[MACE-MPA-0 (machine-learned potential)] Al2B4PN5 in #21: formation energy from the elements = -0.72 eV/atom
[HSE06] ordered HgS0.5Se0.5 (11-20) surface in #156, slab thickness = 4.3 Å: VBM depth below vacuum = 6.06 eV
[PBE] FeSe2 in Pa-3, (001) surface, 11.4 Å film (remark: doubtful): VBM depth below vacuum = 4.51 eV
[PET-OMat-S (machine-learned potential)] FeB-type TiSi (100) surface, slab thickness = 9.6 Å: surface energy σ = 2.27 J m⁻²